DFT (r2SCAN) predicts that C diffusion along the Σ13 (510)[001] symmetric tilt grain boundary in fcc Cu (remark: this method missed its lab check) has an activation energy for diffusion along [001] (including any defect formation energy) of 0.62 eV, an activation energy for diffusion along [1-50] (including any defect formation energy) of 1.50 eV, a minimum activation energy over directions, referenced to bulk diffusion of -0.54 eV and an activation energy of the triple product sδD_gb minus that of bulk diffusion (easiest direction) of -1.55 eV. RPBE predicts that Cl diffusion along the coincidence interface of Rh(111) with Ti-terminated TiN(111) (matched at 16:13 surface cells, rotated by 13.9°, TiN strained by -0.4% and -0.4%) (remark: the same calculation in r2SCAN missed its lab check; an idealized interface) has an activation energy for diffusion along [-101] (including any defect formation energy) of 2.65 eV, an activation energy for diffusion along [1-21] (including any defect formation energy) of 2.65 eV, a minimum activation energy over directions, referenced to bulk diffusion of 0.05 eV and an activation energy of the triple product sδD_gb minus that of bulk diffusion (easiest direction) of -0.87 eV. DFT (r2SCAN) gives diffusion of C through the fcc Au lattice (remark: this method missed its lab check) an activation energy for diffusion (including any defect formation energy) of 0.52 eV. DD-PBE0 gives Si self-diffusion along the Σ9 (114)[1-10] symmetric tilt grain boundary in diamond-cubic Si (charge 0) (remark: not checked against measurements) an activation energy for diffusion along [1-10] (including any defect formation energy) of 2.57 eV and an activation energy for diffusion along [22-1] (including any defect formation energy) of 3.19 eV. DFT (r2SCAN) predicts that Ta diffusion along the Σ5 (001) twist grain boundary in fcc Rh (remark: this method missed its lab check) has an activation energy for diffusion along [310] (including any defect formation energy) of 1.97 eV and an activation energy for diffusion along [-130] (including any defect formation energy) of 1.97 eV. DFT (r2SCAN) gives Mn diffusion along the Σ5 (210)[001] symmetric tilt grain boundary in fcc Ir (remark: this method missed its lab check) an activation energy for diffusion along [001] (including any defect formation energy) of 2.72 eV, an activation energy for diffusion along [1-20] (including any defect formation energy) of 2.88 eV, a minimum activation energy over directions, referenced to bulk diffusion of -1.56 eV and an activation energy of the triple product sδD_gb minus that of bulk diffusion (easiest direction) of -1.67 eV. RPBE gives O diffusion along the coincidence interface of Cu(111) with N-terminated wurtzite AlN(000-1) (matched at 13:9 surface cells, rotated by 13.9°, AlN strained by -2.2% and -2.2%) (remark: the same calculation in r2SCAN missed its lab check; an idealized interface; some host atoms leave their sites in the lowest form; the cell's two interfaces act on each other across the thin layer) an activation energy for diffusion along [-101] (including any defect formation energy) of 0.44 eV, an activation energy for diffusion along [1-21] (including any defect formation energy) of 0.44 eV, a minimum activation energy over directions, referenced to bulk diffusion of -0.02 eV and an activation energy of the triple product sδD_gb minus that of bulk diffusion (easiest direction) of -0.98 eV. DFT-PBEsol gives Zr diffusion along the coincidence interface of Mo(001) with TiN(001) (matched at 8:9 surface cells, rotated by 45°, TiN strained by -0.7% and -0.7%) (remark: the same calculation in r2SCAN missed its lab check; an idealized interface) an activation energy for diffusion along [010] (including any defect formation energy) of 3.27 eV, an activation energy for diffusion along [-100] (including any defect formation energy) of 3.27 eV, a minimum activation energy over directions, referenced to bulk diffusion of -0.91 eV and an activation energy of the triple product sδD_gb minus that of bulk diffusion (easiest direction) of -2.38 eV. RPBE gives W diffusion along the Σ17 (530)[001] symmetric tilt grain boundary in bcc Mo (remark: the same calculation in r2SCAN missed its lab check) an activation energy for diffusion along [001] (including any defect formation energy) of 2.50 eV and an activation energy for diffusion along [3-50] (including any defect formation energy) of 2.81 eV. DFT-PBEsol predicts that in-plane Hf diffusion at the Cu(111)/TiN(111) coincidence interface (Ti-terminated TiN) (matched at 4:3 surface cells, rotated by 30°, TiN strained by -2.4% and -2.4%) (remark: the same calculation in r2SCAN missed its lab check; an idealized interface) has an activation energy for diffusion along [-101] (including any defect formation energy) of 1.33 eV and an activation energy for diffusion along [1-21] (including any defect formation energy) of 1.33 eV. DFT-PBEsol gives Mg diffusion along the (10-11)[1-210] symmetric tilt grain boundary in hcp Ru (remark: the same calculation in r2SCAN missed its lab check) an activation energy for diffusion along [1-210] (including any defect formation energy) of 3.77 eV, an activation energy for diffusion along [10-1-2] (including any defect formation energy) of 4.44 eV, a minimum activation energy over directions, referenced to bulk diffusion of -1.39 eV and an activation energy of the triple product sδD_gb minus that of bulk diffusion (easiest direction) of -1.71 eV. DFT-PBEsol predicts that Cu diffusion along the coincident-site Ir(111)/SiO2(0001) heterointerface (O-terminated α-quartz SiO2) (matched at 13:4 surface cells, rotated by 13.9°, SiO2 strained by -0.4% and -0.4%) (remark: the same calculation in r2SCAN missed its lab check; an idealized interface) has an activation energy for diffusion along [-101] (including any defect formation energy) of 1.05 eV, an activation energy for diffusion along [1-21] (including any defect formation energy) of 1.05 eV, a minimum activation energy over directions, referenced to bulk diffusion of -3.31 eV and an activation energy of the triple product sδD_gb minus that of bulk diffusion (easiest direction) of -4.29 eV. DFT (r2SCAN) gives O diffusion along the coincidence interface of Cu(111) with Ta-terminated trigonal Ta2N(0001) (matched at 13:9 surface cells, rotated by 13.9°, Ta2N strained by -1.2% and -1.2%) (remark: this method missed its lab check; an idealized interface) an activation energy for diffusion along [-101] (including any defect formation energy) of 1.47 eV, an activation energy for diffusion along [1-21] (including any defect formation energy) of 1.47 eV, a minimum activation energy over directions, referenced to bulk diffusion of 0.88 eV and an activation energy of the triple product sδD_gb minus that of bulk diffusion (easiest direction) of -1.66 eV. DFT (r2SCAN) gives C diffusion along the coincidence interface of W(001) with TiN(001) (matched at 8:9 surface cells, rotated by 45°, TiN strained by -0.2% and -0.2%) (remark: this method missed its lab check; an idealized interface) an activation energy for diffusion along [010] (including any defect formation energy) of 1.95 eV, an activation energy for diffusion along [-100] (including any defect formation energy) of 1.95 eV, a minimum activation energy over directions, referenced to bulk diffusion of 0.35 eV and an activation energy of the triple product sδD_gb minus that of bulk diffusion (easiest direction) of -2.35 eV.